[MACE-MPA-0 (machine-learned potential)] In2BiSbS6 in Pmn21 (remark: without LO-TO splitting): ω_max(Γ) = 328 cm-1
[hybrid DFT (HSE06)] Ca2O10SiSnTi2 in C2, (010)-plane biaxial strain: +1.5% (remark: without LO-TO splitting): ω_max(Γ) = 933 cm-1
[DFT (r2SCAN)] AsNbSbTa in Pmm2 (remark: without LO-TO splitting): ω_max(Γ) = 254 cm-1
[DFT (r2SCAN)] InGa2AlAs4 (indium gallium aluminum arsenide) in R3m, using the InGa2AlP4 cell parameters (remark: without LO-TO splitting): ω_max(Γ) = 420 cm-1
[DFT (PBEsol)] HfTiO4 (hafnium titanium oxide) in P2/c (remark: without LO-TO splitting): ω_max(Γ) = 807 cm-1
[DFT (PBEsol)] Zr2Se (zirconium selenide) in P-3m1 (remark: without LO-TO splitting): ω_max(Γ) = 239 cm-1
[DFT (PBEsol)] Cs3KAu2AsP in Pm, +2% biaxial strain in the (001) plane, other dimensions held (remark: without LO-TO splitting): ω_max(Γ) = 290 cm-1
[DFT (PBEsol)] intermetallic TaNb2Mo5 in I4/mmm, (001)-plane biaxial strain: -1% (remark: without LO-TO splitting): ω_max(Γ) = 264 cm-1